Sn2SeTe, 2D form / MS2 / calculated bandgap 0.52 eV
PtAu4Cu3 (Pmmm), on the lattice of NiAu4Cu3 / HISS (remark: doubtful: it relaxed to a cell whose proportions differ from the given one's by over 8%) / calculated bandgap 0.00 eV
Au9CuAg2 (Cmmm), at 16 GPa / r2SCAN / calculated bandgap 0.00 eV
NaAlSiSe4 (I-4), on the lattice of AgAlSiSe4 / AM05 / calculated bandgap 2.49 eV
C4H10Se (P1), +1.5% biaxial strain in the (010) plane, other dimensions held / rVV10 / calculated bandgap 3.35 eV
IBr3 (P-1), at 2 GPa / DD-r2SCANH / calculated bandgap 2.01 eV
Sc3Ag3VS8 (R-3m), on the lattice of Sc3Ag3VSe8 / HISS / calculated bandgap 0.00 eV
Ir4SiGe (Pmn21), +3.6% shear strain between [100] and [001] / HSE06 / calculated bandgap 0.00 eV